r²SCAN molecular dynamics run on dimerized Si(100) (2×1) with a single Cl chemisorbed on every dimer atom, one impact of a neutral 25 eV He atom, θi = 0°, b = 1.91 Å from Si at −1.2 Å and 0.14 Å from Si at −2.5 Å relative to the top, T_slab = 0 K (remark: not checked against measurements; the pseudopotentials make the closest collision's repulsion too low; one trajectory, not a mean) finished: number of the slab's bonds left broken = 0.00